Q: What does r2SCAN+rVV10 give for Mo2 cluster on H-terminated Si(111) (one H per top Si atom) (lowest energy found, reactions with the surface allowed) (remark: it reacts with the surface, and a lower structure may well be missing)?
A: The shortest Mo-Mo distance within the cluster is 2.16 Å, the shortest distance to a surface H atom is 1.73 Å, the net Bader charge on the cluster is 1.37 e, the net Hirshfeld spin moment on the cluster is 0.0 μB and the adhesion energy against the free cluster frozen in this shape (positive if bound) is 3.65 eV.